Calculated properties

At the MACE-MPA-0 (machine-learned potential) level, trigonal SnSi₄C [P3m1, no. 156] ((0001) biaxial strain, ε = -0.8%) (remark: doubtful: it relaxed to a cell whose proportions differ from the given one's by over 8%) shows a strain energy Es of 0.219 meV atom⁻¹ and an average in-plane stress (tensile positive) of -0.215 GPa.

According to CHGNet 0.3.0 (machine-learned potential), tetragonal Co₂SrP₂ [I4/mmm, no. 139] (ε_[001] = -0.8%, uniaxial) has a strain energy Es of 0.183 meV atom⁻¹ and a stress along the uniaxial loading direction (positive for tension) of -0.399 GPa.